Simulation summary

LaSc2RhZn2 (I4mm)
functional: DFT-PBEsol
formation energy: -0.5 eV/atom

Li2InAlS2Se2 (P1)
functional: DFT-r2SCAN
formation energy: -1.2 eV/atom

LaCuZnAl2 (I-4m2)
functional: BLYP
formation energy: -0.5 eV/atom

RhNiCuIn (F-43m)
functional: DFT-HSE06
formation energy: -0.2 eV/atom

V3Cr (P4/mmm)
functional: RPA@r²SCAN
formation energy: 0.0 eV/atom

C7Si9 (R3m)
functional: DFT-r2SCAN
formation energy: 0.6 eV/atom

antiperovskite manganese copper nitride (Pm-3m)
functional: DFT-r2SCAN
remark: not the ground state
formation energy: -0.3 eV/atom

niobium indium carbide MAX phase
functional: DFT-r2SCAN
formation energy: -0.6 eV/atom

CrFe2Rh (I4/mmm)
functional: DFT-PBEsol
remark: doubtful
formation energy: 0.0 eV/atom

RaCaSe2 (R-3m)
functional: PET-MAD-S 1.6 (machine-learned potential)
formation energy: -2.2 eV/atom

ZnIn3PTe4 (P1)
functional: DFT-HSE06
formation energy: -0.5 eV/atom

Mn2CoB2 (Cmmm)
functional: vdW-DF-cx
remark: doubtful: it includes the strain energy of another functional's geometry
formation energy: -0.4 eV/atom